Calculated properties

Ge(001)–GeO₂ interface, mean line of the regular Ge atoms inside the Ge in a stack by HSE06 ΔSCF (remark: one small model of the interface) => difference of the Ge 2p binding energy from that of gaseous GeH4 (the solid's counted from the valence band maximum of Ge, and the gas's from the vacuum level) -7.53 eV